First-principles data

Crystal, Case, Functional, Remark, Result
(0001) GaN capped with Al2SiO5, "N dangling bond (backed by three Ga) (charge 0; spin moment 1 μB; 1.2 Å into the GaN from the interface at the N face (000-1) of GaN; nearest its centre are N at 0.0 Å, Ga at 1.9 Å and Ga at 1.9 Å) in a stack", PBEsol on HSE06 geometries, atoms' shifts narrowly missed their lab check; one small model of the interface, initial-state N 1s binding-energy shift caused by the defect (one atom 0.0 Å from the defect's centre) 0.29 eV; initial-state Ga 2p binding-energy shift caused by the defect (mean over 3 atoms 1.9 Å from the defect's centre) -0.06 eV; initial-state N 1s binding-energy shift caused by the defect (one atom 2.9 Å from the defect's centre) 0.05 eV; initial-state Ga 2p binding-energy shift caused by the defect (one atom 3.0 Å from the defect's centre) 0.00 eV; initial-state N 1s binding-energy shift caused by the defect (mean over 2 atoms 3.0 Å from the defect's centre) 0.04 eV; initial-state N 1s binding-energy shift caused by the defect (one atom 3.1 Å from the defect's centre) -0.02 eV
monoclinic HfO2(001) sandwiched between TiN(111) electrodes, "interstitial O (0.9 Å outside the electrode's outer plane; nearest its centre are O at 0.0 Å, Hf at 2.0 Å and Ti at 2.0 Å) in a stack", PBEsol on r2SCAN geometries, atoms' shifts narrowly missed their lab check; one small model of the interface, "initial-state N 1s binding-energy shift caused by the defect (one atom 2.8 Å from the defect's centre) 0.01 eV; initial-state O 1s binding-energy shift caused by the defect (one atom 2.8 Å from the defect's centre) -0.01 eV; initial-state O 1s binding-energy shift caused by the defect (one atom 2.9 Å from the defect's centre) -0.12 eV; initial-state O 1s binding-energy shift caused by the defect (one atom 3.0 Å from the defect's centre, the lower in value of 2 sorts there) -0.10 eV; initial-state O 1s binding-energy shift caused by the defect (one atom 3.0 Å from the defect's centre, the higher in value of 2 sorts there) -0.04 eV; initial-state O 1s binding-energy shift caused by the defect (one atom 3.2 Å from the defect's centre) 0.06 eV"